Calculated properties

Formula  Symmetry  System  Method  Remark  Result
zinc blende Si0.5Ge0.5  F-43m  platinum replacing silicon, atomically ordered alloy, global-minimum geometry for each charge state q  HSE06  not checked against measurements  formation energy relative to the unstrained crystal at -1.5% hydrostatic volume strain, charge +1, Fermi energy at the valence band edge 11 meV; formation energy relative to the unstrained crystal at +1.5% hydrostatic volume strain, charge +1, Fermi energy at the valence band edge -11 meV; change in defect formation energy at +2% biaxial strain in the (001) plane, most favorable orientation, charge state +1, Fermi level at the VBM 59 meV; formation energy at -1% strain under [110] uniaxial stress relative to the unstrained crystal, charge state +1, energetically most favourable orientation, Fermi level at the valence band maximum 47 meV; formation energy at +1% strain under [110] uniaxial stress relative to the unstrained crystal, charge state +1, energetically most favourable orientation, Fermi level at the valence band maximum -27 meV
the gas-phase dissociation GeCl3(OSiMe3) → GeCl3 + OSiMe3  -  -  r²SCAN-D4//ωB97X-D3(BJ)  not checked against measurements  bond dissociation energy at 0 K 4.14 eV
bare cubic TaN(100), distorted  -  C atom (in C3H9Si; bonded to 3 H and Si; one of 3 alike) of reacted SiHMe3 (split into C3H9Si (on N) and H (on Ta)), coverage 0.65 per nm²  PBEsol ΔSCF on r²SCAN+rVV10 geometries  not checked against measurements; the thin slab distorts; the surface is metastable, as it has a lower form; the slab is probably too thin, so it may be 0.4 eV off; other products may be lower  core-level C 1s binding-energy shift (relative to C bonded to 3 H and Si in gaseous SiHMe3, after adding the adsorbate-free surface's work function) -1.59 eV
alpha-Al2O3  R-3c  ruthenium replacing aluminum, total magnetization (μB): 1 for q = 0, 0 for q = -1  HSE06  such energies were too low in their lab check  vertical transition energy for radiative electron capture, initial charge state 0 2.69 eV; E_abs for electron photoemission to the conduction band from q = -1 (vertical) 4.85 eV; vertical emission energy for radiative capture of a hole by the defect in charge state -1 3.26 eV; vertical optical ionization energy, hole to the valence band, initial charge state 0 5.43 eV
β-Si3N4(0001) with surface group densities of 6.0 nm⁻² (OH) and 6.0 nm⁻² (NH)  -  HfCl4 adsorbed, in-plane cell area 1.50 nm²  transition-state theory on HSE06-D3(BJ)//r²SCAN+rVV10  not checked against measurements; includes a surface proton's move; the slab has a lower form  activation energy for molecular desorption from the Arrhenius equation at 250 °C 1.54 eV; lg(k_des/s⁻¹), molecular desorption, T = 150 °C -1.1; lg(k_des/s⁻¹), molecular desorption, T = 250 °C 2.4; lg(k_des/s⁻¹), molecular desorption, T = 350 °C 4.8; lg(k_des/s⁻¹), molecular desorption, T = 450 °C 6.5
amorphous SiO2 with an areal fluorine density of 4.1 atoms/nm²  -  etch step (*O)SiF3 + CF4(g) → *OCF3 + SiF4(g) (CF4 breaking the last Si-O back bond; once the site has reacted with 1 HF), four-coordinate Si site, Si-F = 1.56/1.57/1.57 Å and Si-O = 1.61 Å in the initial state, 1.61 Å bond dissociates, 1.45 nm² periodic cell  transition-state theory on HSE06-D3(BJ)//r²SCAN+rVV10  r2SCAN+rVV10 missed its lab check on barriers; one patch of a glass that a learned potential made; one site of one small amorphous model; the surface is metastable, as it has a lower form  log10(r/s⁻¹) for barrier crossing per vacant site from the gas at 1 Torr and 25 °C -53.8; log10(r/s⁻¹) for barrier crossing per vacant site from the gas at 1 Torr and 250 °C -30.1; log10(r/s⁻¹) for barrier crossing per vacant site from the gas at 1 Torr and 600 °C -17.3; log10 of the elementary-step rate constant in s⁻¹ from the adsorbed state at T = 25 °C -44.5
the gas-phase reaction AlEt2Cl → AlEtCl + Et  -  -  PBE0-D3(BJ)  not checked against measurements  bond dissociation enthalpy (BDE) at 298 K 303.6 kJ/mol; ΔS_rxn at 298 K and 1 bar 198 J/(mol K)
anatase TiO2  -  migration of the boron interstitial, path: the lowest for long-range travel, charge +3  HSE06  not checked against measurements  lowest principal value of the elastic dipole difference, saddle point minus orientation-averaged ground state (positive = expansive) 2.1 eV; middle principal value of the elastic dipole difference between the transition state and the orientational average of the ground state, positive for expansion 4.2 eV; ΔP_max, largest principal elastic dipole of the transition state after subtracting the orientation-averaged ground-state dipole (positive for dilatation of the crystal) 4.9 eV
second transition state in the aqueous cleavage of the Si-Ge bond of SiH2(GeH3)-GeH3 (a cluster model of SiGe) by water (helped by F⁻)  -  3 further explicit waters, etchant at 1 mol/L, direct path with no adduct; at this point: H transfer  B3LYP-D4/C-PCM  -  d(Si–Ge) for the bond to the leaving group 4.138 Å; imag. freq. (abs. value) 1336 cm⁻¹
the reaction SiH3SiH* → SiH3* + SiH* on Ni-terminated δ-Ni2Si(100) (axes b < a < c)  -  -  harmonic transition-state theory on optB88-vdW//rev-vdW-DF2  the same calculation in rev-vdW-DF2 missed its lab check on barriers  log10 of the forward rate constant in s⁻¹ at 200 °C 11.0; log10 of the forward rate constant in s⁻¹ at 300 °C 11.3; log10 of the forward rate constant in s⁻¹ at 400 °C 11.5; common logarithm of the rate constant of the back reaction in s⁻¹ per site, at 300 °C and unit coverages 7.4
oxygen interstitial at the coincident-site interface joining B20 CoSi(001) to the N-terminated TiN(111) face  -  one impurity atom per 1.15 nm², near-coincidence match of 6:15 surface cells, in-plane rotation 0°, misfit accommodated by straining TiN 1.5% and -2.4%  RPBE  the same calculation in r2SCAN missed its lab check; an idealized interface, with no sites tried inside the TiN; the host has moments that may be an artifact; the interface was relaxed in a higher electronic state  Rice-Wang embrittlement energy per solute atom, signed negative for embrittlers and positive for cohesion enhancers, solute ending up on the TiN fracture surface 0.67 eV
C11b WSi2 (213) twin boundary  -  -  RPBE  not checked against measurements  E_GB 0.941 J m-2
surface reaction Ir(CH2CHCH2)(CO)_ads → Ir(CH2CHCH2)_ads + CO_ads over Ir(111)  -  -  harmonic transition-state theory on rev-vdW-DF2  this method missed its lab check on barriers  log10 of the forward rate constant in s⁻¹ at 200 °C 10.5; log10 of the forward rate constant in s⁻¹ at 300 °C 10.9; log10 of the forward rate constant in s⁻¹ at 400 °C 11.2; common logarithm of the rate constant of the back reaction in s⁻¹ per site, at 300 °C and unit coverages 8.8
electron-impact cracking of WCl3Br gas to WCl3⁺ + Br + 2e⁻  -  -  CCSD(T)//ωB97X-D3(BJ)  not checked against measurements; a ground state's spin is unsure  0 K thermochemical threshold energy 11.38 eV
gaseous SiF4(NMe3)  -  name: tetrafluoro(trimethylamine)silicon  r²SCAN-D4//ωB97X-D3(BJ)  not checked against measurements; the ion is at best metastable  anion VDE (anion is a weakly bound complex of fragments) 1.61 eV
HCOOH* dissociation to COOH* and H* on the Mo(110) surface at a Cp precoverage of 2.3 nm⁻²  -  slab cell with a surface area of 1.75 nm²  harmonic transition-state theory on rev-vdW-DF2  this method missed its lab check on clean surfaces' barriers; any barrier to entering the layer is left out  log10 of the reactive sticking probability at 300 °C, assuming no blocking by the layer 0.0